DFT results

HSE gives TaNbAsP (Pmm2) (remark: without LO-TO splitting) a highest optical phonon frequency at Γ of 393 cm^-1.
revM06 gives monoclinic Na2KPOS3 (Cm, no. 8) (+1.5% biaxial strain parallel to (001)) a computed band gap of 5.67 eV.
HSE predicts that cubic SnCa6O8 (Fm-3m, no. 225) (external pressure of 1.5 GPa) has a computed direct band gap of 4.968 eV.
GGA-PBEsol predicts that tetragonal Ir3Mn (P4/mmm, no. 123) (remark: not the ground state) has an average DOS within approximately ±0.4 eV of the Fermi level of 0.997 states/eV per atom and a largest on-site spin moment of 2.312 Bohr magnetons.
GGA-PBEsol gives cubic Ca3AsBr3 (Pm-3m, no. 221) (remark: without LO-TO splitting) a highest optical phonon frequency at Γ of 199 cm^-1.
HSE predicts that NaLi3Sr2Se4 (Cm) has a speed of sound (longitudinal, polycrystalline) of 4.330 km/s, a polycrystalline transverse sound velocity of 2.537 km/s and a ΘD (elastic) of 288.6 K.
HSE predicts that rhombohedral ThSrCl6 (R-3, no. 148) (strained +2.25% in shear between [11-20] and [0001]) (remark: doubtful: the k-points may have missed a band edge, or a crossing of bands) has a computed band gap of 6.62 eV.
rigid-ion Morse (force field) gives spinel Mg2GeO4 (uniaxial [001] strain of +1.2%) an energy difference ΔE with respect to the unstrained lattice of 0.793 meV per atom and a uniaxial stress σ (positive in tension) of 2.039 GPa.